cubic Ir (iridium) (Fm-3m, No. 225), (110) equi-biaxial tensile straining with free Poisson relaxation perpendicular to the plane / r2SCAN (remark: past the first instability in r2SCAN) / distance between the Ir-Ir neighbours that the load stretches most (at 8% biaxial strain) 2.935 Å / distance between the Ir-Ir neighbours that the load stretches most (at 10% biaxial strain) 2.990 Å / distance between the Ir-Ir neighbours that the load stretches most (at 12% biaxial strain) 3.044 Å / distance between the Ir-Ir neighbours that the load stretches most (at 14% biaxial strain) 3.098 Å / distance between the Ir-Ir neighbours that the load stretches most (at 16% biaxial strain) 3.153 Å / distance between the Ir-Ir neighbours that the load stretches most (at 18% biaxial strain) 3.207 Å